Calculated properties

r²SCAN run on LaTl2P2S7 (C2/m), Zn substituting for Tl (3-fold site), 12.5% Zn finished: cell parameter a = 20.91 Å, cell length b = 6.780 Å, c lattice constant = 9.681 Å, mean dopant-site bond length (CN = 3) = 2.240 Å, volumetric strain based on volume per atom = 2.102 %
MS-PBEl run on GeSSe, As substituting for Se (As_Se) in a sheet, 12.5% As substitution finished: computed maximum gap around the Fermi energy = 0.551 eV, computed E_LUMO − E_HOMO = 0.000 eV
HSE run on Y2AuZn3Ga4 (C222), Ge substituting for Ga (Ge_Ga) (site 1 of 3), on 1 of 12 sublattice sites finished: substitutional energy = 0.36 eV
r²SCAN run on BaAu6Si8 (R-3), Ga substituting for Si (Ga_Si) (6-fold site), on 1 of 16 sublattice sites finished: substitutional energy = 0.03 eV
HSE run on ReFeP (Pnma), (010) surface, 3.7 Å film (remark: doubtful: it includes the strain energy of another functional's geometry) finished: γ_surf = 1.33 J/m²
HSE12s run on MoRu2, (0001)-cut slab, approximately 13 Å thick finished: electronic DOS in a window of about ±0.2 eV centered on the Fermi energy = 0.794 states/eV per atom
HSE run on MgSbAs (Cmc21) (remark: doubtful: it includes the strain energy of another functional's geometry) finished: formation energy from the elements = -0.27 eV atom⁻¹
GGA-PBEsol run on Ti2Rh (I4/mmm), Mg substituting for Rh (Mg_Rh), on 1 of 9 sublattice sites finished: substitutional energy = 2.65 eV